Simulation summary

Crystal & Space group & Case & Method & Remark & Result \\
\hline
α-Al2O3 & - & yttrium-chlorine pair (Y_Al–Cl_O), charge +2, spin 1/2, about C1 symmetry, nucleus: Cl with 3 Al at 2.15 to 2.25 Å and 1 Y at 2.55 Å, part of the defect, 6.12 Å from the atom with the most spin & r²SCAN on HSE06 geometries & the sign means little, as η is near 1 & quadrupolar coupling constant CQ of chlorine-35 13.5 MHz \\
diamond cubic Si & Fd-3m & Se on Si's site next to interstitial Cl, charge 0, spin 1/2, about Cs symmetry, nucleus: Cl with 1 Si at 2.06 Å, part of the defect, 3.03 Å from the atom with the most spin & DD-PBE0 on HSE06 geometries & probably depends on the cell's size; sensitive to the k-mesh & quadrupolar coupling constant CQ of chlorine-35 -28.7 MHz; N↑ − N↓ in the atom's Voronoi cell 0.017 electrons \\